First-principles data

Within MS2, AuLaO2 (space group R-3m) (on the lattice of AgLaO2) is found to have a computed band gap of 2.92 eV.
Within DD-RSH-CAM, AuAlS2 (space group C2/c) is found to have a computed band gap of 2.02 eV.
Within HSE06 hybrid DFT, Al3PSb2 (space group I-4m2) is found to have a computed band gap of 1.47 eV.
Within DFT (PBEsol), ZnGaCu (space group P4/nmm) (fixed CuGaAl cell) is found to have a computed band gap of 0.00 eV.
Within PBE0, Zn3S2Se (space group R3m) is found to have a computed band gap of 3.42 eV.
AlAgO2 (space group P63/mmc) was studied in DFT-LDA, where its computed band gap equals 1.49 eV. In the lab, AlAgO2 (orthorhombic β, Pna21) shows a band gap of 2.95 eV.
AgRbO2 (space group Cmcm) was studied in HSE06 hybrid DFT, where its computed band gap equals 2.66 eV.
Within r2SCAN+SOC, BaPdZn2Ge (space group Imm2) (at 2 GPa) is found to have a computed band gap of 0.00 eV.
MoZrN (space group P31m) was studied in revTPSS, where its computed band gap equals 0.00 eV.
Within LMBJ, Pb2LaTaO6 (space group R-3) is found to have a computed band gap of 4.01 eV.
ordered Si0.125Ge0.875 (space group P-4m2) (uniaxial [110] strain of -1%) was studied in HISS, where its computed band gap equals 1.10 eV.
KO3 (space group P21) was studied in MS1, where its computed band gap equals 0.00 eV.
Within OFR2, Mo2P3 (space group P-6m2) (biaxial ε_∥ = +2.25%, (0001) plane) is found to have a computed band gap of 0.00 eV.
PdSiTe (space group F-43m) (fixed PdGeTe cell) was studied in DFT (PBEsol), where its computed band gap equals 0.00 eV.
RbCsHOCl (space group P1) (biaxial ε_∥ = +1.5%, (001) plane) was studied in GAM, where its computed band gap equals 2.85 eV.
NiCuH3 (space group Pm-3m) was studied in r2SCAN meta-GGA, where its computed band gap equals 0.00 eV.
monoclinic TaInO4 (+6.75% [100]/[010] shear strain) was studied in AM05, where its computed band gap equals 3.45 eV.
Within DFT-LDA, PbSe2 (space group Fd-3m) is found to have a computed band gap of 0.00 eV.
MnCd2S3 (space group P63mc) (+3% (11-20) biaxial strain, out-of-plane dimension fixed) was studied in DFT (PBEsol) (remark: not the ground state), where its computed band gap equals 0.22 eV.
BiInO3 (space group R3c) was studied in WC, where its computed band gap equals 3.04 eV.
CdBaTe2 (space group I-4m2) (fixed BaCuTe2 cell) was studied in DFT (PBEsol), where its computed band gap equals 0.00 eV.
ScGaAl2N4 (space group Pm) (at 4 GPa) was studied in HSE06 hybrid DFT, where its computed band gap equals 4.46 eV.
TiBa2S2Se2 (space group I4/mmm) (fixed Ba2HfS2Se2 cell) was studied in TASK, where its computed band gap equals 0.51 eV.
NbLi2SbO6 (space group R-3) was studied in DFT-LDA, where its computed band gap equals 2.95 eV.